DFT results

Crystal; Space group; Case; Theory; Remark; Result
AgCuMgSiS4(110) slab; I-4; slab: large; the study of adsorption in HSE06+D4 (starting from r2SCAN's structures); -; E_ads of CO (HSE06+D4) -0.86 eV
rhenium iodide (ReI3); Pmmn; (001) surface plane; the study of adsorption in HSE06+D4 (starting from r2SCAN+rVV10's structures); -; E_ads of CO (HSE06+D4) -0.13 eV
Na2CuIn3Hf3S12(001) slab; P-1; slab: large; the study of adsorption in HSE06+D4 (starting from r2SCAN+rVV10's structures); -; E_ads of CO (HSE06+D4) -0.96 eV
Ag2Ga2Te3Se; C2; (101) surface; the study of adsorption in HSE06+D4 (starting from r2SCAN+rVV10's structures); -; E_ads of CO (HSE06+D4) -0.27 eV
PdAlGe2Ir2Te3(100) slab; P21/c; -; the study of adsorption in HSE06+D4 (starting from r2SCAN+rVV10's structures); -; E_ads of CO (HSE06+D4) -2.18 eV
praseodymium copper sulfide (PrCuS2); P21/c; (102) surface plane; the study of adsorption in HSE06+D4 (starting from r2SCAN+rVV10's structures); -; E_ads of CO (HSE06+D4) -0.47 eV
magnesium scandium chromium sulfide (MgScCrS4); Imma; (110) surface plane, slab: large; the study of adsorption in HSE06+D4 (starting from r2SCAN's structures); -; E_ads of CO (HSE06+D4) -0.86 eV
NaAgNi2V2O8(001) slab; P-1; slab: large; the study of adsorption in HSE06+D4 (starting from r2SCAN+rVV10's structures); -; E_ads of CO (HSE06+D4) -0.89 eV
zinc telluride (ZnTe); -; (110) surface plane, slab: large; the study of adsorption in HSE06+D4 (starting from r2SCAN+rVV10's structures); -; E_ads of CO (HSE06+D4) -0.35 eV
La4Pd2ThTe8; I-4; (100) surface, slab: large; the study of adsorption in HSE06+D4 (starting from r2SCAN+rVV10's structures); -; E_ads of CO (HSE06+D4) -0.90 eV
LiSc2PSe2(01-12) slab; P-3m1; slab: large; the study of adsorption in HSE06+D4 (starting from r2SCAN+rVV10's structures); -; E_ads of CO (HSE06+D4) -0.66 eV
ThGeS4(101) slab; I41/a; -; the study of adsorption in HSE06+D4 (starting from r2SCAN+rVV10's structures); -; E_ads of CO (HSE06+D4) -0.71 eV
barium indium oxide (Ba3In2O6); I4/mmm; (001) surface plane, slab: large; the study of adsorption in HSE06+D4 (starting from r2SCAN's structures); -; E_ads of CO (HSE06+D4) -0.81 eV
K2PaCl6; P21/c; (011) surface; the study of adsorption in HSE06+D4 (starting from r2SCAN+rVV10's structures); -; E_ads of CO (HSE06+D4) -0.23 eV
lithium protactinium bromide (Li2PaBr6); P-31m; (0001) surface plane, slab: large; the study of adsorption in HSE06+D4 (starting from r2SCAN+rVV10's structures); -; E_ads of CO (HSE06+D4) -0.13 eV
hafnium tantalum tin boride (HfTaSnB3); Cmcm; (010) surface plane; the study of adsorption in HSE06+D4 (starting from r2SCAN's structures); -; E_ads of CO (HSE06+D4) -0.10 eV
Sn3O4; P21/c; (100) surface; the study of adsorption in HSE06+D4 (starting from r2SCAN+rVV10's structures); -; E_ads of CO (HSE06+D4) -0.15 eV
sodium copper sulfide (NaCuS); P63/mmc; (11-24) surface plane; the study of adsorption in HSE06+D4 (starting from r2SCAN's structures); -; E_ads of CO (HSE06+D4) -0.62 eV
Li2ZrSnS4; P2/c; (121) surface, slab: large; the study of adsorption in HSE06+D4 (starting from r2SCAN+D3's structures); -; E_ads of CO (HSE06+D4) -0.61 eV
potassium zirconium tin telluride (K2ZrSnTe4); P2/c; (10-1) surface plane, slab: large; the study of adsorption in HSE06+D4 (starting from r2SCAN+rVV10's structures); -; E_ads of CO (HSE06+D4) -0.82 eV
palladium tin sulfide (PdSnS); Pca21; (010) surface plane, slab: large; the study of adsorption in HSE06+D4 (starting from r2SCAN+rVV10's structures); -; E_ads of CO (HSE06+D4) -0.84 eV
Sc4GeP2Se(001) slab; P4/mmm; -; the study of adsorption in HSE06+D4 (starting from r2SCAN's structures); on one of two sides that nearly tie; "E_ads of CO (HSE06+D4) -0.76 eV; HSE06+D4 adsorption energy difference ΔE_H* − ΔE_CO* 0.74 eV"
molybdenum gold nitride (Mo3Au2N2); P63/mmc; (0001) surface plane; the study of adsorption in HSE06+D4 (starting from r2SCAN's structures); -; E_ads of CO (HSE06+D4) -0.43 eV
Ba3Sr2Sn4O13; Cmcm; (100) surface; the study of adsorption in HSE06+D4 (starting from r2SCAN+rVV10's structures); -; E_ads of CO (HSE06+D4) -0.63 eV
kesterite Cu2ZnGeS4(100) slab; I-4; slab: large; the study of adsorption in HSE06+D4 (starting from r2SCAN's structures); -; E_ads of CO (HSE06+D4) -0.96 eV
AgCuSiSe3(010) slab; Cc; slab: large; the study of adsorption in HSE06+D4 (starting from r2SCAN's structures); -; E_ads of CO (HSE06+D4) -0.57 eV
ScSbSe3(110) slab; Fdd2; slab: large; the study of adsorption in HSE06+D4 (starting from r2SCAN+rVV10's structures); -; E_ads of CO (HSE06+D4) -0.67 eV
lithium indium hafnium sulfide (LiInHfS4); P4122; (110) surface plane, slab: large; the study of adsorption in HSE06+D4 (starting from r2SCAN+rVV10's structures); -; E_ads of CO (HSE06+D4) -0.69 eV
Ba3Pu2O7; Cmc21; (100) surface, slab: large; the study of adsorption in HSE06+D4 (starting from r2SCAN+rVV10's structures); -; E_ads of CO (HSE06+D4) -1.09 eV
YSc2Ge6SbTe12(13-3) slab; C2/m; slab: large; the study of adsorption in HSE06+D4 (starting from r2SCAN's structures); -; E_ads of CO (HSE06+D4) -0.82 eV
chalcopyrite CuInS2(110) slab; -; slab: large; the study of adsorption in HSE06+D4 (starting from r2SCAN+rVV10's structures); -; E_ads of CO (HSE06+D4) -0.60 eV
Cu2ReCl6; P21/c; (011) surface, slab: large; the study of adsorption in HSE06+D4 (starting from r2SCAN+rVV10's structures); -; E_ads of CO (HSE06+D4) -0.83 eV